Simulation summary

According to r2SCAN, the (11-20) surface of BaRhBiO6 in P312 (5.4 Å film) has a calculated band gap of 0.46 eV. According to PBEsol+DMFT, a thin film exposing the (111) face of WMo (around 7 angstroms thick, outermost tungsten swapped out for tantalum) has a largest lasting moment of a d shell in the paramagnet of 0.036 μB, a largest instantaneous moment of a d shell of 1.746 μB and a mass enhancement of the quasiparticles of 1.047. At the HSE06 level, trigonal GeSeO in P3₁ shows a volume of 21.3 Å³/atom. At the MACE-MPA-0 (machine-learned potential) level, the (010) surface of Ti4CN3 in P2/c (12.0 Å film) shows a surface energy of 2.73 J/m2. At the SOGGA level, monoclinic RhCo₃Ni₂ in Pm shows a density of states within about 0.4 eV of the Fermi level of 1.139 states/eV per atom, a spin polarisation near the Fermi level of -46.99 % and a largest spin moment on one atom of 1.786 μB. According to optB86b-vdW, Ru4Pd4Sb3As in P-43m has a formation energy of -0.01 eV/atom. At the PBEsol level, La3NbO7 in C2221 shows a bulk modulus of 111 GPa. According to PET-OMAD-S (machine-learned potential), tetragonal HgZnO₂ (110) in I4̄2d (8.8 Å thin film) has a surface energy of 0.51 J/m2.